[SevenNet-l3i5 (machine-learned potential)] AuBi8Sb (C222): volume per atom = 32.2 A^3/atom
[DFT-PBEsol] Al2Cu (C2/m), +0.5% biaxial strain in the (001) plane: DOS within ~0.2 eV of E_F = 0.275 states/eV per atom